Calculated properties

## BaIr in P63/mmc, (11-20) surface, 10.5 Å film
DFT (r2SCAN) results
remark: doubtful
density of states within about 0.2 eV of the Fermi level: 0.530 states/eV per atom

## YRuGa5 in P4/mmm, point defect Co_Ru, sublattice concentration 1/4
r2SCAN-L results
remark: doubtful: it includes the strain energy of another functional's geometry
substitution energy: 0.21 eV